DFT results

Formula	Symmetry	Method	Remark	Result
Fr2MoOF5	I4mm, No. 107	r²SCAN+U	-	V/N 22.6 Å³ per atom
K3NaCr2O8	P-3m1	r2SCAN	-	band gap pressure coefficient -7.0 meV/GPa; calculated volume deformation potential of the band gap aV 0.24 eV; calculated aV (lowest direct gap) -0.12 eV; incompressibility K 34.6 GPa
NaPu2F6	I4/mmm, No. 139	HSE06	-	calculated electronic band gap 0.00 eV
YTiGe	I4/mmm, No. 139	r2SCAN	metallic, and in good metals electrons carry most of the heat	bulk/shear modulus ratio 1.49; longitudinal sound velocity 5.59 km s⁻¹; speed of sound (transverse waves) 3.32 km s⁻¹; vm 3.68 km s⁻¹; Debye temperature TD 396 K; minimal lattice thermal conductivity (k_min) 0.89 W m-1 K-1